compound & space group & system & theory & E_f [eV/atom] & experiment \\
\hline
rhombohedral yttrium indium fluoride (YInF6) & R-3 & - & r2SCAN & -3.6 & - \\
trigonal W3Mo2Se6Cl6 & P31m & - & r2SCAN+rVV10 & -0.9 & - \\
tetragonal potassium manganese fluoride (K4Mn3F12) & I4/mmm & - & PBE & -2.6 & - \\
monoclinic Ni2O2(OH) & C2/m & - & r2SCAN+U & -1.1 & - \\
hexagonal scandium manganese germanide (ScMnGe) & P-62m & - & r2SCAN & -0.7 & - \\
cubic yttrium iridium boride (YIr3B) & Pm-3m & - & r2SCAN & -0.7 & - \\
orthorhombic lutetium platinum antimonide (Lu7Pt2Sb2) & Imm2 & - & PBE & -0.9 & - \\
LiTiAu2Sn2 & P-4m2 & no spin & r2SCAN & -0.4 & - \\
Sr2NHF2 & P3m1 & - & r2SCAN+rVV10 & -2.5 & - \\
monoclinic lithium chromium oxide (Li3Cr2O5) & C2/m & - & r2SCAN+U & -2.3 & - \\
trigonal lithium calcium yttrium fluoride (LiCaYF6) & P-3 & - & r2SCAN & -4.1 & - \\
tetragonal CrO(OH) & P4_1 & - & r2SCAN+rVV10 & -1.8 & Cr2O3(H2O) (phase not stated): formation enthalpy -358 kcal/mol (298 K) \\
monoclinic Hf5B2O13 & C2 & - & PBE & -3.1 & - \\
tetragonal MnSbO4 & I4_1md & - & r2SCAN+U & -1.8 & - \\
triclinic C6H3N2Br5 & P1 & - & r2SCAN+D4 & 0.2 & - \\
orthorhombic cesium tantalum selenide (CsTaSe3) & Pnma & - & r2SCAN+rVV10 & -1.1 & - \\
double perovskite LiBa2OsO6 & - & - & r2SCAN & -2.3 & - \\
monoclinic Lu4B2O9 & Cm & - & PBE0 & -3.3 & - \\
trigonal rubidium scandium molybdenum oxide (RbScMo2O8) & P-3m1 & - & r2SCAN & -2.6 & - \\
monoclinic lithium iron palladium fluoride (Li3Fe2PdF12) & P2_1/c & - & r2SCAN+U & -2.6 & - \\
Mn3Sb2As & Cmcm & - & r2SCAN & -0.3 & - \\
CsTlIn2Te4 & I422 & - & HSEsol & -0.6 & - \\
monoclinic potassium cobalt fluoride (K3CoF6) & C2/m & - & r2SCAN+U & -2.7 & - \\
hexagonal cesium iron iodide (CsFeI3) & P6_3/mmc & - & r2SCAN+rVV10 & -0.9 & - \\